Within DFT (PBEsol), GeO2 (space group I41/amd) is found to have a calculated bandgap of 2.37 eV. As measured, GeO2 (rutile, P42/mnm) has a band gap of 4.6 eV.

Within r2SCAN meta-GGA, an isolated sheet of SnCdO2 is found to have a calculated bandgap of 1.94 eV.